{"compound": "La₁₇Al₄Si₉N₃₃", "space_group": "F-43m", "method": "r²SCAN", "electron density of states mass [m_e]": 2.5, "effective density of conduction states at 300 K [per cm³]": 9.6e+19, "distance to the next conduction band [eV]": 0.00, "hole mass [m_e]": 1.3, "hole density of states mass [m_e]": 1.1, "effective density of valence states at 300 K [per cm³]": 3e+19}